Ta2NbGe3Si3 (C2, No. 5), (001) facet, film thickness 20.0 Å; PBE; calculated band gap Eg: 0.0 eV
ordered PbS0.5Se0.5, two-dimensional crystal; HSE06; calculated band gap Eg: 1.9 eV